DFT-HSE06 gives an indium substitutional on zinc (InZn) (site 4 of 4) in triclinic Hg<sub>2</sub>STe<sub>5</sub>Zn<sub>4</sub> [P1, no. 1] (sublattice concentration 1/12) (remark: doubtful: it includes the strain energy of another functional's geometry) a substitution energy of 1.13 eV.
DFT-r2SCAN gives a neutral gallium-on-aluminum antisite defect (GaAl) in rhombohedral Al<sub>2</sub>GaInO<sub>6</sub> [R-3, no. 148] (40-atom supercell) a mean outward shift of the defect site's first shell of neighbours of 0.058 Å and a largest shift of a host atom of 0.075 Å.
HSE12 predicts that the (001) surface of Mg5Rh6Cu [Immm] (6.5 Å film) has a density of states within about 0.2 eV of the Fermi level of 0.537 states/eV per atom.
PET-OMat-S (machine-learned potential) predicts that orthorhombic Ge<sub>3</sub>MoPd<sub>2</sub> [Pmc2<sub>1</sub>, no. 26] has a shear modulus (Hill average) of 62.91 GPa, a Young's modulus (Hill average) of 164.5 GPa, a Poisson's ratio (Hill average) of 0.308, a longitudinal speed of sound in a polycrystal of 5.013 km/s, a transverse speed of sound in a polycrystal of 2.642 km/s and an elastic Debye temperature of 347.8 K.
DFT-HSE06 gives delafossite LaCuO2 [R-3m] a theoretical widest gap near the Fermi level of 3.935 eV and a theoretical gap between filled and empty levels of 3.935 eV.
DFT-PBEsol predicts that orthorhombic O<sub>4</sub>SiSr<sub>2</sub> [Fddd, no. 70] (remark: doubtful) has a hole mass (harmonic mean over directions) of 2.161 m_e.
DFT-r2SCAN predicts that Mn substituting for Si (site 2 of 2) in 4H-SiC [P63mc] (1 in 16) has a substitution energy of 2.82 eV.
GAM gives orthorhombic Ir<sub>2</sub>Mo [Pnma, no. 62] a theoretical band gap of 0.00 eV.